{"formula": "4H-silicon carbide", "sg": "P63mc", "case": "Ag_Si, 4H polytype, charge 0, spin 3/2, on the hexagonal site of Si, about C3v symmetry, nucleus: Si with 4 C at 1.84 to 1.89 Å, 3.11 Å from the atom with the most spin, mean of 6 alike", "xc": "HSE06", "remark": "the isotropic part lacks core polarization", "²⁹Si isotropic hf coupling (A_xx + A_yy + A_zz)/3 [MHz]": 6.10, "anisotropic HF interaction constant b for ²⁹Si (defined by A∥ = a + 2b) [MHz]": -0.26}
{"formula": "aluminum antimonide", "sg": "F-43m", "case": "aluminum recoil atom, 144-atom cell, T = 0 K, struck atom bound to 4 Sb atoms, initial momentum tilted about 3° from [110] and 38° from the direction of a bonding partner, Al atom 4.4 Å forward along the recoil axis at a lateral offset of 0.2 Å", "xc": "r2SCAN molecular dynamics", "remark": "not checked against measurements; the damage lies in a narrow window, as a stronger kick left none", "E_d (any lasting lattice damage) [eV]": 11.4, "threshold displacement energy for Frenkel pair formation (not necessarily involving the struck atom) [eV]": 23.7}
{"formula": "gaseous SiCl3", "case": "name: silicon trichloride", "xc": "binary-encounter-Bethe (BEB) theory on G0W0 levels//ωB97X-D3(BJ)", "remark": "not checked against measurements", "total cross section for ionization by electron impact at 10 eV [Å²]": 0.0539, "total cross section for ionization by electron impact at 12 eV [Å²]": 0.253, "total cross section for ionization by electron impact at 15 eV [Å²]": 1.68, "total cross section for ionization by electron impact at 20 eV [Å²]": 4.98, "total cross section for ionization by electron impact at 30 eV [Å²]": 9.28, "total cross section for ionization by electron impact at 50 eV [Å²]": 12.5}
{"formula": "the reaction SiCl4* → SiCl3* + Cl* on Si-terminated CoSi2(111) precovered with 3.6 CO per nm²", "case": "1.12 nm² cell", "xc": "rev-vdW-DF2", "remark": "this method missed its lab check on clean surfaces' barriers", "activation barrier relative to the adsorbed reactant [eV]": 1.24, "saddle-point energy with respect to the gaseous reactant [eV]": 0.78, "change in transition-state energy from the clean surface, with both energies relative to the gas [eV]": 0.12}